2H-molybdenum ditelluride, at 0.5 GPa
functional: rev-vdW-DF2
mean electron mass: 0.48 m_e

AlCu (R3̄m), +1.5% uniaxial deformation along [0001], cell otherwise fixed
functional: PET-OMAD-S (machine-learned potential)
energy relative to the unstrained cell: 2.779 meV/atom
uniaxial stress, positive in tension: 4.140 GPa

PbVNSb (P3m1)
functional: PBE
volume: 20.7 Å³/atom

Sr3SiS (P3m1)
functional: PBE+D3(BJ)
calculated band gap: 0.62 eV

zirconium silicate (ZrSiO₄) (I4̄m2)
functional: PBE
lowest optical phonon at the zone centre (negative if imaginary): 103.7 cm⁻¹
mean electronic relative permittivity: 4.103
long-wavelength refractive index (mean over directions): 2.026
birefringence (extraordinary less ordinary index): 0.061
lab value: ZrSiO4 (phase not stated): electronic permittivity 3.8 (refractive index squared); ZrSiO4 (zircon, I41/amd): refractive index 1.923 (at 589.3 nm, 293 K), size of the birefringence 0.058 (at 589 nm, normal (non-metamict) zircon)

ordered Cs₂Hf₀.₅Ti₀.₅Cl₆ (R3̄m)
functional: PBE
remark: doubtful
hole mass (harmonic mean over directions): 2.849 m_e

LaY₂AlO₆ (P3m1)
functional: PBE
calculated band gap: 3.02 eV

MnPt₂Pd₉ (P3̄m1)
functional: SevenNet-l3i5 (machine-learned potential)
volume: 15.3 Å³/atom